[WO2(C2H4NO2)(OH)(H2O)] dissolved in water, distorted octahedral, singlet, ligand bound by 1 amine N and 1 carboxyl O; ligand, in any protonation state: glycinate / B3LYP-D4/C-PCM with no outer waters / bond distance between the tungsten centre and the carboxyl O donor atom: 2.037 Å / W-N(amino) bond length: 2.345 Å / shortest bond length from W to oxo: 1.728 Å / longest bond length from W to oxo: 1.743 Å / W–OH distance: 1.911 Å / distance between tungsten and the coordinated water oxygen: 2.368 Å